Compound; Space group; Theory; Result
Pt3Sn; #194; r2SCAN meta-GGA; "Fermi-level DOS projected onto Pt 5d orbitals (per eV per Pt atom) 0.49; Fermi-level DOS projected onto Sn 5s orbitals (per eV per Sn atom) 0.062; Fermi-level DOS projected onto Sn 5p orbitals (per eV per Sn atom) 0.20"
NbCoP2; Pnma; r2SCAN meta-GGA; "Fermi-level DOS projected onto Nb 4d orbitals (per eV per Nb atom) 0.60; Fermi-level DOS projected onto Co 3d orbitals (per eV per Co atom) 0.84; Fermi-level DOS projected onto P 3p orbitals (per eV per P atom) 0.17"
Sc2ZrN2; #71; r2SCAN meta-GGA; "Fermi-level DOS projected onto Sc 3d orbitals (per eV per Sc atom) 0.63; Fermi-level DOS projected onto Zr 4d orbitals (per eV per Zr atom) 0.99; Fermi-level DOS projected onto N 2p orbitals (per eV per N atom) 0.060"
Ta4MnFe3; #123; r2SCAN meta-GGA; "Fermi-level DOS projected onto Ta 5d orbitals (per eV per Ta atom) 0.48; Fermi-level DOS projected onto Mn 3d orbitals (per eV per Mn atom) 0.32; Fermi-level DOS projected onto Fe 3d orbitals (per eV per Fe atom) 0.43"
Nb3W2Mo4; #164; r2SCAN meta-GGA; "Fermi-level DOS projected onto Nb 4d orbitals (per eV per Nb atom) 0.35; Fermi-level DOS projected onto W 5d orbitals (per eV per W atom) 0.33; Fermi-level DOS projected onto Mo 4d orbitals (per eV per Mo atom) 0.37"
ordered SrMg1.5Zn0.5Ge2; #115; r2SCAN meta-GGA; "Fermi-level DOS projected onto Sr 4d orbitals (per eV per Sr atom) 0.11; Fermi-level DOS projected onto Zn 3d orbitals (per eV per Zn atom) 0.010; Fermi-level DOS projected onto Ge 4s orbitals (per eV per Ge atom) 0.028; Fermi-level DOS projected onto Ge 4p orbitals (per eV per Ge atom) 0.37"
Y3Sc; #25; r2SCAN meta-GGA; "Fermi-level DOS projected onto Y 4d orbitals (per eV per Y atom) 0.78; Fermi-level DOS projected onto Sc 3d orbitals (per eV per Sc atom) 0.78"
Ba2LaAl2Sb4; #12; r2SCAN+rVV10; "Fermi-level DOS projected onto Ba 5d orbitals (per eV per Ba atom) 0.60; Fermi-level DOS projected onto La 5d orbitals (per eV per La atom) 1.10; Fermi-level DOS projected onto La 4f orbitals (per eV per La atom) 0.064; Fermi-level DOS projected onto Al 3p orbitals (per eV per Al atom) 0.19; Fermi-level DOS projected onto Sb 5s orbitals (per eV per Sb atom) 0.016; Fermi-level DOS projected onto Sb 5p orbitals (per eV per Sb atom) 0.091"